Calculated properties

When the reaction [C2F3O2]* + HfCp(NMe2)3 → NMe2* + [C2F3O2]Hf(C5H5)(NMe2)2* (HfCp(NMe2)3 = (cyclopentadienyl)tris(dimethylamido)hafnium) at a full inhibitor layer of CF3COOH (bound by CF3COOH → C2O2F3* + ½ H2; 6.1 per nm²) on clean Cu(111) (slab cell with a surface area of 1.48 nm²) is calculated with r2SCAN+rVV10 (remark: a surface atom is drawn up, over an unknown barrier; an unconfirmed saddle; its electronic state is in doubt), the Bader atomic charge of the Cu atom taking part in the reaction, at the transition state is 0.82 e, the Bader atomic charge of the O atom taking part in the reaction, at the transition state is -1.25 e, the Bader atomic charge of the Hf atom taking part in the reaction, at the transition state is 2.40 e and the Bader atomic charge of the N atom taking part in the reaction, at the transition state is -1.02 e.